First-principles data

Bi4Mg5Nd in P-3m1 by r2SCAN -> enthalpy of formation -0.5 eV per atom
P3Sn in R-3m by PBEsol -> shear modulus G 29 GPa, Young modulus 73 GPa
AgGaTe2 in I-42d, temperature: 300 by HSE06 -> largest principal value of the lattice thermal conductivity tensor at 300 K (HSE06, phonon BTE) 2.08 W m-1 K-1, κ_L,avg (300 K, isotopically pure, BTE, HSE06) 2.09 W m-1 K-1, fraction of the scattering of heat-carrying phonons arising from four-phonon (4ph) processes in an HSE06 Boltzmann transport calculation at 300 K 21.8 %, mean free path above which phonons carry half of the heat at 300 K (Boltzmann transport, HSE06) 100.5 nm, 300 K lattice thermal conductivity (LTC) along a from the Peierls–Boltzmann equation using HSE06 2.08 W m-1 K-1, HSE06 phonon thermal conductivity in the b direction at 300 K from Boltzmann transport theory 2.08 W m-1 K-1 [expt.: thermal conductivity = 1 W/(m K) (chalcopyrite, 300 K)]
(110) chalcopyrite MgSb2Sn surface by r²SCAN+rVV10 -> E_vac − E_VBM 5.1 eV
(121) Au4Mn surface in I4/m by r2SCAN -> surface energy per unit area 1.0 J m⁻²
AgCu2SbSe4 in I-42m by r2SCAN -> shear modulus G 19 GPa, Young modulus 51 GPa
ZnO in P63mc, temperature: 300 by Boltzmann equation in PET-MAD, on a structure that the potential relaxed and DFT didn't -> direction-averaged lattice thermal conductivity at 300 K from the phonon BTE with a machine-learning interatomic potential 54.14 W m-1 K-1, phonon thermal conductivity in the direction of highest conductivity at 300 K from Boltzmann transport calculations with an ML potential 63.14 W m-1 K-1, smallest eigenvalue of κ_lat (ML potential, phonon BTE, T = 300 K) 49.64 W m-1 K-1, MLIP-based Boltzmann-transport lattice thermal conductivity anisotropy (highest/lowest direction) at 300 K 1.27, MLIP-BTE average κ_lat at 300 K with no isotope scattering 60.75 W m-1 K-1, avg. phonon linewidth/frequency (300 K, BTE, ML potential) 0.70 % [expt.: ZnO (wurtzite, P63mc): thermal conductivity = 60 W/(m K) (300 K)]
AsB2P in I-42d by phonons at Γ and the response to a field (r²SCAN+rVV10) -> total (electronic + ionic) dielectric constant passed to AMSET 9.2, effective polar phonon energy 84 meV
Ba4Bi2O in I4mm by Boltzmann equation in r²SCAN+rVV10 -> coherence fraction κ_C/(κ_P + κ_C) at 300 K in vdW-corrected r2SCAN 7.30 %, lattice thermal conductivity anisotropy ratio κ_max/κ_min at 300 K (BTE, r2SCAN) 2.04, lattice thermal conductivity along the least conductive direction at 300 K (BTE, r2SCAN) 0.79 W m-1 K-1, mode-averaged phonon linewidth normalized by frequency at 300 K in r2SCAN with van der Waals corrections 3.4 %, mean κ_lat at T = 300 K obtained by solving the phonon Boltzmann equation with r2SCAN force constants 1.33 W m-1 K-1
In2P4SnZn in I-42m by AMSET without the carriers' screening of phonons (r²SCAN's bands fitted to HSE06's, with spin-orbit coupling) -> μ_n at 600 K from AMSET 653 cm²/(V s), peak n-type thermoelectric power factor S²σ at 600 K from AMSET 9.3 μW/(cm K²), AMSET-predicted Seebeck coefficient α at 600 K for 10¹⁹ cm⁻³ electron doping -134 uV/K, zT_max (n-type, 600 K, assumed κ_lat) 0.42, AMSET electron mobility along the second-best axis at 600 K 651 cm²/(V s), Fröhlich scattering rate for electrons in the pristine material at 600 K 20.8 per ps
(21-31) Ca4O6Pd surface in R-3c by r²SCAN+rVV10 -> surface energy per unit area 1.5 J m⁻²
(021) Nd2Rh4Sn3 surface in Cmce by r2SCAN -> surface energy per unit area 1.3 J m⁻²
RhPd3 in I4/mmm by r2SCAN -> enthalpy of formation 0.1 eV per atom
orthorhombic BeSiN2 in Pna21, temperature: 500 by r2SCAN -> largest eigenvalue of κ_lat (r2SCAN, phonon BTE, T = 500 K) 68.98 W m-1 K-1, average LTC at 500 K excluding isotope scattering, from r2SCAN Boltzmann transport calculations 67.65 W m-1 K-1, fractional four-phonon contribution to the inverse lifetime of heat-carrying phonons at 500 K from Boltzmann transport theory at the r2SCAN level 4.6 %, phonon mean-free-path at a normalised accumulated thermal conductivity of 0.5 at 500 K (Peierls–Boltzmann equation, r²SCAN) 66.7 nm, κ_L along a at 500 K (BTE, r2SCAN) 66.63 W m-1 K-1, b-axis lattice thermal conductivity at 500 K from the Boltzmann transport equation with r2SCAN 63.83 W m-1 K-1
N6Nd3W2 in I4/mmm by r2SCAN -> mean atomic volume 14 Å³ per atom
AsP3Si2Zn2 in C2 by r2SCAN -> κ_L along a at 300 K (BTE, r2SCAN) 23.59 W m-1 K-1, b-axis lattice thermal conductivity at 300 K from the Boltzmann transport equation with r2SCAN 20.80 W m-1 K-1, c-axis phonon thermal conductivity κ_ph at T = 300 K (Boltzmann transport equation, r²SCAN meta-GGA) 24.66 W m-1 K-1, phonon mean-free-path at a normalised accumulated thermal conductivity of 0.5 at 300 K (Peierls–Boltzmann equation, r²SCAN) 435.9 nm, average LTC at 300 K excluding isotope scattering, from r2SCAN Boltzmann transport calculations 23.92 W m-1 K-1, fractional four-phonon contribution to the inverse lifetime of heat-carrying phonons at 300 K from Boltzmann transport theory at the r2SCAN level 5.0 %
Cd4S5Zn in R3m by evGW0 from r²SCAN -> minimum direct band gap (evGW0) 2.58 eV
SSe4Zn5 in I-4 by r²SCAN+rVV10 -> enthalpy of formation -0.9 eV per atom
Hf2OZr in Cmmm by r2SCAN -> electrical resistivity at 300 K 24 uOhm cm
AlSe in P6_3/mmc by rev-vdW-DF2 -> mean atomic volume 25 Å³ per atom
Pb2Pd3S2 in I2_13 by r²SCAN+rVV10 -> magnetization M 0.0 μ_B/atom
Be4SeTe3 in P-4m2, temperature: 300, grain: 20, mass of: Be, mass: 24.3 by Boltzmann equation in r²SCAN+rVV10, with Be's mass set to 24.3 -> κ_l,avg (300 K, BTE, r2SCAN, mass of one element modified) 36.79 W m-1 K-1, lattice thermal conductivity along the most conductive direction at 300 K (BTE, r2SCAN, atomic mass of one element changed) 40.65 W m-1 K-1, κ_lat along the lowest-conductivity axis (T = 300 K, BTE, r²SCAN, mass of one atomic species changed) 29.05 W m-1 K-1, r2SCAN-BTE phonon thermal conductivity anisotropy factor (highest/lowest direction) at 300 K after changing the atomic mass of one element 1.40, direction-averaged κ_L at 300 K without isotope scattering (r2SCAN phonon BTE, modified atomic mass for one element) 43.42 W m-1 K-1, average frequency-normalised phonon broadening at 300 K from Boltzmann transport in r2SCAN with a modified mass for one element 0.35 %
ζ-Nb2O5 by G0W0 from r²SCAN (with r²SCAN's spin-orbit coupling added) -> theoretical minimum direct band gap (G0W0+SOC) 4.40 eV, theoretical energy of the minimum direct gap above E_g in G₀W₀ with SO coupling 0.15 eV
BaCu2KTe4 in I4mm, wavelength: 633, thickness: 10 by PBEsol -> CIELAB red–green component 1, b* -19, CIELAB chroma 19, fraction of incident solar radiation absorbed by a flat surface 51 %, luminous transmittance in daylight (10 nm film) 68 %, hyperbolic bandwidth 1.52 eV
Nb4O15Sr5 in P-3c1 by r2SCAN -> phonon mean-free-path at a normalised accumulated thermal conductivity of 0.5 at 300 K (Peierls–Boltzmann equation, r²SCAN) 8.6 nm, fractional four-phonon contribution to the inverse lifetime of heat-carrying phonons at 300 K from Boltzmann transport theory at the r2SCAN level 11.1 %
O2V(M1) in P2_1/c, (011) surface plane by r2SCAN -> E_vac − E_F 5.8 eV [expt.: VO2 (P21/c): work function = 4.81 eV]
Cu2MgSnTe4 in I-42m by Meep, on r²SCAN with the gap of HSE06 -> extinction ratio of the wire-grid polariser at a wavelength of 248 nm 38.0 dB, optical transmission through the wire-grid polarizer (WGP) at 248 nm 43 %
Ca2GaGe in Amm2 by r²SCAN, from the Fermi surface -> average plasma frequency 2.61 eV
TmS in Fm-3m by r2SCAN -> mass per unit volume 8.44 g/cc, energy relative to competing phases -28 meV per atom, Fermi-level density of states 0.41 per eV per atom
Ba2SrTeO6 in C2/m by r2SCAN -> mass per unit volume 6.12 g/cc, energy relative to competing phases -45 meV per atom, cohesion energy 5.08 eV per atom
Ga3InO6 in P-1 by HSE06 -> theoretical bandgap energy 3.8 eV [expt.: (In0.25Ga0.75)2O3 (alloy): band gap = 4.55 eV (film)]
Au2InTm2 in P4/mbm by r2SCAN -> mean atomic volume 22 Å³ per atom